Computed values

monoclinic Cs5SiBiAs2 in No. 11, (100) facet
functional: DFT (r2SCAN)
surface energy σ: 0.1 J/m2

wurtzite CdSe, (21-30) facet
functional: DFT (r2SCAN)
surface energy σ: 0.3 J/m2

monoclinic FeSeS in No. 14, (001) facet, spin-restricted
functional: r2SCAN+rVV10
surface energy σ: 1.1 J/m2

tetragonal Ni4TiHf3Ge4 in No. 121, (001) facet, spin-restricted
functional: DFT (r2SCAN)
remark: may be polar
surface energy σ: 2.3 J/m2

orthorhombic ZnBaClF3 in No. 36, (100) facet
functional: DFT (r2SCAN)
surface energy σ: 0.3 J/m2

Cs5TlSc2(BO3)4 in P-3m1, (01-14) surface
functional: DFT (r2SCAN)
surface energy σ: 0.3 J/m2

CrMoSe2S2 in P-6m2, (10-11) surface
functional: r2SCAN+rVV10
surface energy σ: 1.1 J/m2

hexagonal YbLa4Si3O13 in No. 173, (0001) facet
functional: DFT (r2SCAN)
surface energy σ: 0.9 J/m2

monoclinic Ni3Si2 in No. 11, (10-1) facet, spin-restricted
functional: DFT (r2SCAN)
surface energy σ: 1.9 J/m2

hexagonal ScLiGe in No. 189, (11-20) facet
functional: DFT (r2SCAN)
surface energy σ: 1.4 J/m2

monoclinic Cd3Te2S in No. 9, (33-1) facet
functional: DFT (r2SCAN)
surface energy σ: 0.3 J/m2

orthorhombic CdAs2 in No. 20, (110) facet
functional: DFT (r2SCAN)
surface energy σ: 0.3 J/m2

monoclinic TlI2 in No. 14, (11-5) facet
functional: r2SCAN+rVV10
remark: perhaps lowered by a distortion
surface energy σ: 0.2 J/m2

Mg2TeS in Pna21, (010) surface
functional: r2SCAN+rVV10
surface energy σ: 0.6 J/m2

tetragonal PdMgAs in No. 139, (116) facet
functional: DFT-PBEsol
surface energy σ: 0.9 J/m2

triclinic Ti3Al2MgO10 in No. 2, (21-4) facet
functional: DFT (r2SCAN)
surface energy σ: 1.4 J/m2

NiAs-type PtSb, (11-20) facet
functional: DFT (r2SCAN)
surface energy σ: 0.7 J/m2

tetragonal Ga2Ge2As in No. 141, (100) facet
functional: DFT (r2SCAN)
surface energy σ: 0.9 J/m2

hexagonal WZnN2 in No. 194, (0001) facet
functional: DFT (r2SCAN)
remark: may be polar
surface energy σ: 1.9 J/m2

MoTc4Si3 in C2/m, (11-2) surface
functional: DFT (r2SCAN)
surface energy σ: 2.3 J/m2

monoclinic Ni14O15 in No. 12, (11-1) facet
functional: DFT (r2SCAN)
surface energy σ: 1.2 J/m2

orthorhombic Al3MgGeN5 in No. 31, (010) facet
functional: DFT (r2SCAN)
surface energy σ: 2.0 J/m2

SiPF7 in Pmn21, (110) surface
functional: r2SCAN+rVV10
surface energy σ: 0.1 J/m2

cinnabar-type HgSe, (10-10) facet
functional: r2SCAN+rVV10
surface energy σ: 0.3 J/m2